DFT results

Crystal; Case; Method; Remark; Bader charge on Ti [e]; sum of the Bader charges of the ligands [e]; Outward relaxation of the Ti atom [Å]; Shortest Ti–surface bond length [Å]; Number of unbroken bonds between the Ti atom and the surface
bare rutile TiO2(110); "top Ti atom (originally bonded to 5 O) carrying 3 tfac (the surface has 3 H on its O atoms; tfac = trifluoroacetylacetonate), 1.15 nm² cell"; r2SCAN+rVV10; "a state may be metastable; crowded by its periodic images; sensitive to the slab's thickness"; 2.36; -1.89; 1.89; 1.89; 3